With HSE06, we obtain for a (010) slab of Sc2Pt4AlGe (space group Amm2, no. 38) (7.0-Å-thick slab) a vacuum work function of 3.92 eV.